{"formula": "C36H34N2NiO6", "sg": "P-1, no. 2", "case": "(01-1) slab, H termination above H (out of C2OH), H, CH, H, H (out of CH2), C2H (out of C3H2), C (out of CN), N (out of CN), CH (out of C3H2), CH (out of CH2), H, C, C2O (out of C2OH) and 3 H", "xc": "r²SCAN+rVV10", "surface energy γ [J/m^2]": 0.1}
{"formula": "intermetallic TmCoGa5", "sg": "P4/mmm, no. 123", "case": "(100) slab, half a plane of Ga termination above TmCoGa2", "xc": "r²SCAN", "surface energy γ [J/m^2]": 1.4}
{"formula": "Lu2TiO5", "sg": "Pnma", "case": "(001) surface, ending in O over Lu", "xc": "r²SCAN", "surface energy γ [J/m^2]": 1.4}
{"formula": "NbS2 (niobium sulfide)", "sg": "R-3m, no. 166", "case": "(10-110) slab, half a plane of S termination above Nb", "xc": "r²SCAN+rVV10", "surface energy γ [J/m^2]": 0.4}